Calculated properties

At the DFT-r2SCAN level, CdZnS₂ in I4̄2d shows a net spin moment of 0.00 μB per atom.
According to rev-vdW-DF2, Bi₂AsS₂ in C2/m has a net spin moment of 0.00 μB per atom.
At the DFT-r2SCAN level, Al₇W₁₂TcO₄₈ in P1 (remark: the magnetic order is undecided) shows a net spin moment of 0.03 μB per atom.
At the r2SCAN+rVV10 level, La₂I₂Cl in R3̄m shows a net spin moment of 0.00 μB per atom.
At the DFT-HSE06 level, ilmenite-type lithium metaarsenate shows a net spin moment of 0.00 μB per atom.
At the revTPSS level, Mn₃GaN (manganese gallium nitride) in R3̄m shows a net spin moment of 0.00 μB per atom.
At the DFT-r2SCAN level, Ce₂Ni₃Ru₃B₄ in P6/mmm shows a net spin moment of 0.15 μB per atom.
According to DFT-r2SCAN, Sc6Ni2Ge in P-62m (remark: the magnetic order is undecided) has a net spin moment of 0.14 μB per atom.
At the r2SCAN+rVV10 level, NaCl-type lanthanum monosulphide shows a net spin moment of 0.00 μB per atom.
At the DFT-r2SCAN level, NbPdB in Cmcm shows a net spin moment of 0.00 μB per atom.
According to DFT-r2SCAN, Nd₅Ni₂Sb in I4/mcm (remark: 4f moments left out) has a net spin moment of 0.00 μB per atom.
According to r2SCANh, Mo₁₁CoSi₂₄ in P1 has a net spin moment of 0.00 μB per atom.
According to r2SCAN+U+rVV10, YCrO₃ (yttrium orthochromite) in Pnma has a net spin moment of 0.00 μB per atom.
At the r2SCAN+rVV10 level, Pb₂₄NiSn₇Te₃₂ in R3m shows a net spin moment of 0.00 μB per atom.
According to r2SCAN+rVV10, Bi₄Se₅S in C2/m has a net spin moment of 0.00 μB per atom.
At the DFT-r2SCAN level, LaZrSbO6 in P312 shows a net spin moment of 0.00 μB per atom.
At the DFT-r2SCAN level, CaRhGe₃ in I4mm shows a net spin moment of 0.00 μB per atom.
According to r2SCAN+U, K2FeF5 in Pnma has a net spin moment of 0.00 μB per atom.
According to r2SCAN+rVV10, Na2Sn(OH)6 in R-3 has a net spin moment of 0.00 μB per atom.
According to DFT-r2SCAN, Cu₁₆CoGa₁₅Se₂₄S₈ in P1 has a net spin moment of 0.03 μB per atom.
According to DFT-PBEsol, Th5AsSe4 in Immm has a net spin moment of 0.00 μB per atom.
At the DFT-r2SCAN level, TiTa₂C₂ in C2/c shows a net spin moment of 0.00 μB per atom.
According to r2SCANh, Ge₅Si₁₁ in P1 has a net spin moment of 0.00 μB per atom.
At the DFT-r2SCAN level, CuAu-ordered InGaP₂ in P4̄m2 shows a net spin moment of 0.00 μB per atom.
At the BEEF-vdW level, C15 YFe₂ shows a net spin moment of 1.19 μB per atom. Measurements on it find a saturation moment per atom of 0.97 μB.
At the DFT-r2SCAN level, alpha-zinc pyrovanadate shows a net spin moment of 0.00 μB per atom.
At the HSE06+D3 level, AgCdInS3 in C2221 shows a net spin moment of 0.00 μB per atom.
At the DFT-r2SCAN level, LaPt8 in I4/mmm shows a net spin moment of 0.00 μB per atom.
According to DFT-r2SCAN, Cu₃AsSe₄ in P4̄3m has a net spin moment of 0.00 μB per atom.
According to DFT-r2SCAN, Sr₂InGe₃ in P3m1 has a net spin moment of 0.00 μB per atom.
At the DFT-r2SCAN level, PbO in P4/nmm shows a net spin moment of 0.00 μB per atom.
According to DFT-r2SCAN, LaMg₁₀Pd₂ in Fmmm has a net spin moment of 0.00 μB per atom.